First-principles data

When cubic LuRh<sub>2</sub>Sn (Fm-3m) is calculated with r²SCAN, the formation energy from the elements is -0.86 eV per atom. When Mg2CoMoO6 (R3, no. 146) is calculated with r²SCAN+U, the largest atomic magnetic moment is 2.53 μ_B, the magnetisation μ<sub>0M</sub> is 0.00 T and the energetic preference for ferromagnetism over the lowest-lying alternative ordering is -4 meV per magnetic atom. When tetragonal CdSiP<sub>2</sub> (I-42d) is calculated with HSE06, the formation energy from the elements is -0.27 eV per atom. As measured, it has a formation enthalpy of -108.8 kJ/mol. We ran r²SCAN on tetragonal MgRh<sub>4</sub>Al<sub>3</sub> (I4/mmm) and found that its formation energy from the elements is -1.06 eV per atom. We ran r²SCAN+D4 on demicheleite-(I) (BiSI) and found that its magnetization M is 0.00 μ_B/atom. We ran r²SCAN on BaMgSe2 (Cmc21) and found that its high-frequency relative permittivity is 4.57. When monoclinic BiS<sub>2</sub> (C2/m) is calculated with r²SCAN+D4, the density is 6.24 g cm⁻³ and the energy above the lowest-energy combination of other phases is 13 meV/atom. When BaPtAs (P-6m2) is calculated with anisotropic Eliashberg theory in PBEsol, with spin-orbit coupling, the superconducting transition temperature from anisotropic Eliashberg theory including spin-orbit coupling is 5.7 K. We ran r²SCAN on cubic ThB<sub>6</sub> (Pm-3m) and found that its phonon-limited resistivity at room temperature along the most conductive direction (r2SCAN) is 6.66 uOhm cm, its r2SCAN electrical resistivity anisotropy ratio (max/min) is 1, its ρ<sub>ph</sub>(77 K) from Ziman's formula with r2SCAN is 0.91 uOhm cm, its phonon-limited temperature coefficient of resistivity α (r2SCAN, 300 K) is 0.48 % per K, its Drude relaxation time at room temperature is 16.9 fs and its ħω_p (r²SCAN) is 6.59 eV. When trigonal RbAu<sub>3</sub>Se<sub>2</sub> (P-3m1) is calculated with r²SCAN+rVV10, the electron density-of-states effective mass is 0.57 mₑ, the electron effective mass in the lightest direction is 0.34 mₑ, the electron effective mass in the heaviest direction is 0.47 mₑ, the energy of the next band above the CBM at the same k-point, relative to the CBM is 1.56 eV, the valence-band DOS effective mass is 0.93 mₑ and the m<sub>h</sub>* along the lightest direction is 0.39 mₑ. When La3Cu3Sb4 (I-43d) is calculated with r²SCAN, the V/N is 24.2 Å^3/atom. When tetragonal TbSc<sub>4</sub>S<sub>5</sub> (I4/m) is calculated with PBEsol, the shear modulus is 55 GPa and the modulus of elasticity is 140 GPa. When MgRh2Ga (Fm-3m) is calculated with r²SCAN, the electrical resistivity of a square nanowire 8 nm wide at room temperature (r2SCAN) is 17.9 uOhm cm. We ran r²SCAN+rVV10 on trigonal RbCu<sub>3</sub>S<sub>2</sub> (P-3m1) and found that its density is 3.94 g cm⁻³, its energy above the lowest-energy combination of other phases is 19 meV/atom and its cohesive energy is 3.80 eV per atom. When orthorhombic KF (Cmcm) is calculated with r²SCAN, the density is 2.77 g cm⁻³ and the cohesive energy is 3.74 eV per atom. In the lab, KF (Fm-3m) shows a density of 2.528 g/cm³ and a cohesive energy of 3.81 eV per atom. When orthorhombic Re<sub>2</sub>O<sub>5</sub> (Cmmm) is calculated with r²SCAN, the formation energy from the elements is -1.63 eV per atom.